{"compound": "Ge3Si", "space_group": "P3m1, #156", "method": "DFT-PBEsol", "lattice constant a [Å]": 3.958, "lattice constant c [Å]": 19.60}
{"compound": "Ga4TeSe2S", "space_group": "P2/m, #10", "system": "Cl_Te center, 25% Cl-doped", "method": "PBE+D3(BJ)", "lattice constant a [Å]": 6.581, "lattice constant b [Å]": 3.793, "lattice constant c [Å]": 16.02, "mean distance from the doped site to its 3 nearest neighbours [Å]": 2.583, "change in volume per atom [%]": -1.014}